Computed values

- the product complex of the gas-phase reaction RuCp2 + Si(CH3)(OSiH3)3 → Ru(CH3)Cp + Si(OSiH3)3(cyclo[CHCHCHCHCH]), singlet; second reactant: a molecular model of a methyl; surface modeled: a low-k organosilicate: PBE0-D3(BJ)//ωB97X-D3(BJ) (remark: not checked against measurements) H − H(separated reactants) at 298 K 194.1 kJ mol⁻¹
- product complex of the vapor-phase ligand redistribution ZnCl2 + AlH(CH3)2 → ZnHCl + Al(CH3)2Cl, in the singlet electronic state: ωB97M-V//ωB97X-D3(BJ) (remark: not checked against measurements) H − H(separated reactants) at 298 K -171.3 kJ mol⁻¹
- reactant complex of the gas-phase abstraction Ir(MeCp)(cod) + H → Ir(cyclo[CH2CH2CHCHCH2CHCHCH])(MeCp) + H2, doublet; cod: 1,5-cyclooctadiene: PW6B95-D3(BJ)//ωB97X-D3(BJ) (remark: not checked against measurements) H − H(separated reactants) at 298 K -0.6 kJ mol⁻¹
- the product complex of the gas-phase abstraction TaBr5 + SiH3 → TaBr4 + SiH3Br, doublet: ωB97M-V//ωB97X-D3(BJ) (remark: not checked against measurements; strong spin-orbit coupling is left out) H − H(separated reactants) at 298 K -155.2 kJ mol⁻¹
- product complex of the vapor-phase ligand redistribution Rh(CH2CHCH2)3 + AlI3 → Rh(CH2CHCH2)2I + Al(CH2CHCH2)I2, in the singlet electronic state: r2SCAN-D4//ωB97X-D3(BJ) (remark: not checked against measurements) H − H(separated reactants) at 298 K -83.7 kJ mol⁻¹
- entrance-channel complex of the gas-phase CuI + Si2H6 → Cu(SiH3) + SiH3I silylation, in the singlet electronic state: PW6B95-D3(BJ)//ωB97X-D3(BJ) (remark: not checked against measurements) H − H(separated reactants) at 298 K -93.2 kJ mol⁻¹
- product complex of the vapor-phase ligand redistribution AlH(CH3)2 + BCl3 → AlH(CH3)Cl + BCl2CH3, in the singlet electronic state: PBE0-D3(BJ)//ωB97X-D3(BJ) (remark: not checked against measurements) H − H(separated reactants) at 298 K -218.4 kJ mol⁻¹
- reactant complex of the gas-phase abstraction TaH3Cp2 + H → TaH2Cp2 + H2, multiplicity = 2: r2SCAN-D4//ωB97X-D3(BJ) (remark: not checked against measurements; strong spin-orbit coupling is left out) H − H(separated reactants) at 298 K -3.2 kJ mol⁻¹